Computed values

r2SCAN+rVV10 predicts that AlCl3 adsorbed on bare GaSb(110) (coverage 0.63 per nm², intact) has a shortest bond from adsorbate Al to surface Sb of 2.68 Å, a shortest bond from adsorbate Cl to surface Ga of 2.64 Å and a largest change in Al-Cl bond length on adsorption of 0.131 Å.